| compound | case | method | remark | result |
|---|---|---|---|---|
| O vacancy with 2 N in place of 2 O beside it near the interface of orthorhombic Hf0.5Zr0.5O2(100) on amorphous SiO2 | 0.3 Å into the orthorhombic Hf0.5Zr0.5O2 from interface 1 | r2SCAN meta-GGA | one site in one model; the defect moves or rebonds away from this site; includes a wider rearrangement of the stack; the same calculation in HSE06 missed its lab check | thermodynamic transition level (+5/+3) with respect to the valence band maximum of orthorhombic Hf0.5Zr0.5O2 0.86 eV; thermodynamic transition level (+3/0) with respect to the valence band maximum of orthorhombic Hf0.5Zr0.5O2 1.01 eV; thermodynamic transition level (0/-2) with respect to the valence band maximum of orthorhombic Hf0.5Zr0.5O2 4.45 eV |
| O atom in an interstitial position near the boundary between orthorhombic Hf0.5Zr0.5O2(100) and amorphous Al2O3 | 0.6 Å into the orthorhombic Hf0.5Zr0.5O2 from interface 1, bonded to 1 Hf + 1 O + 1 Zr at charge 0, bonded to 2 Al + 1 Hf + 1 Zr at charge -2 | HISS | one site in one model; a metastable level in HSE06; the defect moves or rebonds away from this site; the same calculation in HSE06 missed its lab check | thermodynamic transition level (0/-1) with respect to the valence band maximum of orthorhombic Hf0.5Zr0.5O2 3.64 eV |